Calculated properties

| Formula | System | Method | mid-gap defect formation energy in the most favourable chemical-potential limit [eV] |
|---|---|---|---|
| β-silicon nitride | point defect V_N | the study of a defect (r²SCAN, against HSE06's band edges) | 3.55 |